EuRu2Si2 (space group I4/mmm), 99Ru Mössbauer spectrum | r²SCAN | Ru Mössbauer isomer shift with respect to ruthenium metal -0.29 mm/s | quadrupole coupling eQV_zz at the Ru site 0.62 mm/s | ruthenium electric field gradient (V_zz) 7.96 ×10²¹ V/m² | asymmetry parameter of the electric field gradient at Ru 0.00
WMo6 (space group I4/mmm, No. 139) | r²SCAN | CIE 1976 lightness 81 | CIE 1976 a* coordinate 1 | b* coordinate in CIELAB colour space -1 | C* 1
SrNbIr2Al (space group I-4m2, No. 119) | r²SCAN | CIE 1976 lightness 75 | CIE 1976 a* coordinate 1 | b* coordinate in CIELAB colour space 3 | C* 3
Ag6CuF8 (space group C2/m) | r²SCAN | electron effective mass for density of states calculations 0.35 m₀ | electron effective density of states (Nc) at 300 K 5.1e+18 per cm³ | CB1–CB2 separation within the CBM spin channel 0.78 eV | spin splitting between the conduction band edges 0.04 eV | hole eff. mass 15 m₀ | hole density-of-states effective mass 12 m₀
C11H11IN2O2 (space group P-1, No. 2) | r2SCAN+rVV10 | average Bader volume of C 9.6 Å³ | average Bader volume of H 6.1 Å³ | average Bader volume of O 17.5 Å³ | average Bader volume of N 12.4 Å³ | average Bader volume of I 43.4 Å³
Li4Sn3V5O16 (space group P1, No. 1) | r2SCAN+U | net magnetic moment μ 0.3 Bohr magnetons per atom
C17H19Co (space group P21, No. 4) | HSE | calculated E_g^dir 3.51 eV | calculated SOC-corrected band gap 3.48 eV
Nd3Pt2 (space group R-3, No. 148) | r²SCAN | reflectivity at 450 nm 45 % | reflectivity at 550 nm 55 % | reflectivity at 633 nm 60 % | reflectivity at 650 nm 60 %
zirconolite (CaZrTi2O7) (space group C2/c, No. 15) | r2SCAN + SOC | spin-orbit-induced spin splitting in the valence band 0.00 meV | α (VB spin splitting) 0.00 eV Å | CB spin splitting 0.00 meV | spin-splitting coefficient α_CB 0.00 eV Å
C2H3InO5 (space group I-42d) | r2SCAN+rVV10 | energy separation between the two highest valence bands 0.00 eV
Ca2CoCu3Ge4 (space group P-4m2, No. 115) | r²SCAN (remark: metallic, and in good metals electrons carry most of the heat) | ratio of bulk modulus to shear modulus 2.09 | v_l 4.81 km/s | shear wave velocity 2.60 km/s | average elastic wave velocity v_m 2.90 km/s | Debye temperature 336 K | glass limit of κ_lat 0.84 W/mK
Sc2MgGa9 (space group P4/mmm, No. 123) | r²SCAN | heat of formation -0.3 eV/atom
Y3Pd8Zn (space group R3m, No. 160) | r²SCAN | zinc electric field gradient (V_zz) -2.66 ×10²¹ V/m² | asymmetry parameter of the electric field gradient at Zn 0.00 | absolute value of the nuclear quadrupole coupling constant of zinc 7.84 MHz | highest-frequency Zn NQR line 2.35 MHz
K3BiAs6Se12 (space group P-3) | r2SCAN+rVV10 shifted to the HSE06 gap | ordinary refractive index at 589 nm 3.49 | refractive index along the c axis at 589 nm 3.01
SrAg5Ge2 (space group Immm) | r²SCAN | elastic stiffness constant C11 102 GPa | elastic stiffness constant C12 41.9 GPa | elastic stiffness constant C13 51.4 GPa | elastic stiffness constant C22 140 GPa | elastic stiffness constant C23 51.4 GPa | elastic stiffness constant C33 117 GPa
Cs2Hg3ZnF12 (space group R-3m) | r²SCAN | calculated band gap 0.0 eV